Calculated properties

MACE-MPA-0 (machine-learned potential) gives Ta2Mn (space group I4/mmm) a bulk modulus of 265 GPa.
HSEsol gives the (010) face of monoclinic BaLa5Sb6 (space group C2/m) (20.8 Å thick film) (remark: doubtful: the cells may differ in a second way, such as a distortion that only some of them made, so their differences needn't come from the stated change) a density of states within about 0.2 eV of the Fermi level of 0.248 states/eV per atom.
PBEsol predicts that Ni4Cu (space group C2/m) (remark: doubtful: it relaxed to a cell whose proportions differ from the given one's by over 8%) has a net magnetic moment of 0.4 μB per atom.
r²SCAN+D3(BJ) predicts that trigonal MoS5TeW2 (space group P3m1) has a lattice constant a of 3.226 Å and a lattice constant c of 19.02 Å.
r2SCAN predicts that PtAu4 (space group I4/m) has a density of states within about 0.2 eV of the Fermi level of 0.308 states/eV per atom.
PBEsol gives tetragonal NdSbTe (space group P4/nmm) a volume of 28 Å³ per atom.
r²SCAN+rVV10 gives Zr substituting for Ti in Ti2TaSn (space group P42/mmc) (1 in 16) a density of states within about 0.4 eV of the Fermi level of 1.308 states/eV per atom.
HISS predicts that the (010) face of orthorhombic CdMg2S2Se (space group Cmc2_1) (3.6 Å thick film) has an electron affinity of 2.7 eV.
vdW-DF2 gives cadmium replacing nickel in rhombohedral InNiO3 (space group R3c) (substituted fraction x = 1/8) (remark: doubtful: it includes the strain energy of another functional's geometry) a substitution energy of -0.2 eV.
PBEsol gives gold replacing rhodium in A15 Nb3Rh (6.25% Au-doped) a density of states within about 0.4 eV of the Fermi level of 0.908 states/eV per atom.
HSE06 predicts that YSe2 (space group P-1) has a theoretical band gap of 2.4 eV.
r2SCAN gives orthorhombic CdPbSe3Sn2Te (space group Pmmm) a formation energy of -0.5 eV per atom.
PBEsol+DMFT gives Co substituting for Ge in Fe3Ge (space group Pm-3m) (1 in 8) a largest lasting moment of a d shell in the paramagnet of 1.724 μB and a largest instantaneous moment of a d shell of 2.299 μB.
r2SCAN gives the (110) face of tetragonal LaPd2Zr (space group P4/mmm) (9.5 Å thick film) a surface energy of 1.0 J/m².
r2SCAN gives Al substituting for Mo in a sheet of MoTe2 (25% Al) (remark: doubtful: the moment doesn't fit the electron count, so bands are partly filled on this k-mesh) a net spin moment of the cell of 2.75 μB and a largest spin moment on one atom of 0.735 μB.
PBEsol predicts that the (10-11) face of rhombohedral BaCd2Ge2Li2 (space group R-3m) (7.8 Å thick film) has a density of states within about 0.2 eV of the Fermi level of 0.226 states/eV per atom.
B1WC gives trigonal Bi3SeTe2 (space group P-3m1) (remark: doubtful) a theoretical widest gap near the Fermi level of 0.214 eV and a theoretical gap between filled and empty levels of 0.214 eV.
r2SCAN predicts that rhodium replacing cobalt in cubic CoIr7 (space group Fm-3m) (substituted fraction x = 1/4) (remark: doubtful) has a substitution energy of 0.2 eV.
r2SCAN predicts that cubic Al8Au15Hf8Pt (space group F-43m) (remark: doubtful) has a density of states within about 0.4 eV of the Fermi level of 0.249 states/eV per atom.
PBEsol+DMFT gives juangodoyite Na2CuC2O6 (space group P21/c) a largest lasting moment of a d shell in the paramagnet of 0.834 μB and a largest instantaneous moment of a d shell of 0.927 μB.
r2SCAN gives tetragonal CuIn (space group I4/m) a density of states within about 0.4 eV of the Fermi level of 0.344 states/eV per atom.
HSE06 gives TaSn2 (space group Fddd) a density of states within about 0.4 eV of the Fermi level of 0.406 states/eV per atom.
HSEsol gives the (100) surface of Ta2Ni3 (space group P4/nmm) (4.7 Å film) (remark: doubtful: it includes the strain energy of another functional's geometry) a surface energy of 3.4 J/m².
optB88-vdW predicts that neutral antisite silicon on the palladium sublattice (11-fold site) in tetragonal Pd5SiY (space group P4/mmm) (relative to the pure elements, supercell of 28 atoms) (remark: doubtful: it includes the strain energy of another functional's geometry) has a formation energy of 2.0 eV.